First-principles data

formula	space group	case	functional	result
NiCr2S4	C2/m	-	r2SCAN and PBEsol+U	highest polar LO phonon frequency 386 cm-1
C3H4KN7O	P21	-	r2SCAN	powder SHG coefficient 0.37 pm/V; maximum SHG coefficient d for parallel pump and harmonic polarizations 0.82 pm/V; Miller coefficient 0.083 pm/V
Y2MoO5	Pnma	-	r2SCAN+U	V/N 11.4 Å³/atom
In4GeSb2Te	I-42m	mobile electrons	HSE06 + SOC	thermoelectric power at room temperature and a carrier density of 1e+18 cm⁻³ -82 μV K⁻¹; thermoelectric power at room temperature and a carrier density of 1e+19 cm⁻³ -32 μV K⁻¹